Computed values

We ran r2SCAN meta-GGA on FeSi-type PdGa and found that its line resistivity at 8 nm linewidth and 300 K (square cross-section, r2SCAN) is 37.1 μΩ·cm.
We ran r2SCAN+U on MgNiP2O7 (P1) and found that its calculated direct gap Eg^dir is 3.64 eV.
When RaLa2ZnTe5 (I4/mcm) (temperature: 900, bands: hse06, carriers: electrons, doping: 19) is calculated with strained cells' levels (r2SCAN, without spin-orbit coupling), the deformation potential constant E1 for electrons is 2.0 eV.
When Al11O15N (P1) is calculated with r2SCAN+rVV10, the magnetic moment is 0.00 Bohr magnetons per atom.
We ran r2SCAN meta-GGA on La8Mg2N9 (R-3m) and found that its volume per atom is 17.6 Å³/atom.
We ran r2SCAN meta-GGA on Sr2Ti2O5 (P42/mmc) and found that its shear modulus is 90 GPa and its elastic modulus (E) is 225 GPa.
We ran HSE06 hybrid DFT on BiScO4 (I-4m2) and found that its calculated band gap Eg is 2.79 eV.
We ran r2SCAN meta-GGA on Ba6Y2Al4O15 (P2/c) and found that its magnetic moment is 0.00 Bohr magnetons per atom.
We ran r2SCAN+D4 on Al4V2O11 (P321) and found that its shear modulus is 53 GPa and its elastic modulus (E) is 128 GPa.
When Mg7NiO8 (P4/mmm) is calculated with r2SCAN+U, the maximum atomic magnetic moment μ_max is 1.66 μ_B, the magnetization is 0.00 T and the energy of the lowest non-ferromagnetic order relative to the ferromagnetic state is -94 meV per magnetic atom.
When the (010) surface plane of Ga3GeSbAs2 (Imm2) is calculated with r2SCAN+rVV10, the ionization potential (IP) is 4.87 eV.
When PbLuMn2Te8 (P3m1) is calculated with r2SCAN+rVV10, the calculated band gap Eg is 0.00 eV.
We ran r2SCAN meta-GGA on Sr4TaO6 (I4/mcm) and found that its photon-energy span of the optically clear window above the lowest-lying plasmon mode is 2.82 eV, its hyperbolic bandwidth is 0.59 eV, its chroma C* is 16, its color coordinate L* is 21, its CIE a* is -3 and its colour coordinate b* is -15.
When SnWO4 (I41/a) is calculated with r2SCAN meta-GGA, the magnetic moment is 0.00 Bohr magnetons per atom.
We ran r2SCAN+rVV10 on CsAlSb4 (Pnma) and found that its volume per atom is 35.7 Å³/atom.
When dititanium trioxide (Pbca) (gap: own, wavelength: 880, thickness: 30) is calculated with r2SCAN+U with independent particles and r2SCAN+U's gap, where absorption reaches 1 per μm, the optical absorption edge taken at α = 1 μm⁻¹ is 1.26 eV.